Within DFT-r2SCAN, intermetallic LiZn₁₂ [I4/mmm, no. 139] is found to have a Young's modulus E of 50 GPa.